Task: estimate the GGA-PBE result for oxygen on the nitrogen site (O_{N}) (site 1 of 2) in orthorhombic MgSiN2 (Pna21) (6.25% O-doped).
Answer: lattice constant a 5.332 Å, lattice constant b 6.526 Å, lattice constant c 5.058 Å, mean distance from the doped site to its 2 nearest neighbours 1.826 Å and change in volume per atom 1.533 %

Q: What does GGA-PBE give for MgCd2ZnO4 (Pmmm) (remark: doubtful: it includes the strain energy of another functional's geometry)?
A: The formation energy is -1.4 eV/atom.

Task: estimate the rSCAN result for Al2Ga(100) (C2/m) (t_film = 21.1 Å) (remark: doubtful: it includes the strain energy of another functional's geometry).
Answer: surface energy 0.7 J/m2

Q: What does GGA-PBE give for the (10-10) surface of WN (P63mc) (10.0 Å film)?
A: The density of states within about 0.4 eV of the Fermi level is 0.598 states/eV per atom.

Q: What does HSE give for the (11-20) surface of CaCd2P2 (P-3m1) (8.5 Å film)?
A: The ionization energy is 4.6 eV.

Q: What does GGA-PBEsol give for Ge2ZrTiO8 (C222)?
A: The lattice constant a is 5.312 Å, the lattice constant b is 9.957 Å and the lattice constant c is 5.319 Å.

Q: What does GGA-PBE give for Hf2SrBaO6 (Imm2)?
A: The density is 7.752 g/cm³, the mean distance to the nearest neighbour is 2.213 Å, the lattice constant a is 5.907 Å, the lattice constant b is 8.316 Å, the lattice constant c is 5.913 Å and the mean distance from Hf to its 6 nearest neighbours is 2.104 Å.

Task: estimate the GGA-PBE result for a neutral magnesium vacancy defect (Vac_{Mg}) in ordered Mg0.5Zn0.5O (Pmc21) (32-atom simulation cell).
Answer: mean outward shift of the defect site's first shell of neighbours 0.254 Å and largest shift of a host atom 0.395 Å